formula; symmetry; method; remark; RPBE dissociative adsorption energy of O2 (adjacent fragments) [eV]
trigonal intermetallic Pt2Al3(01-11) surface; P-3m1; RPBE; on (01−11), next to Al; -4.88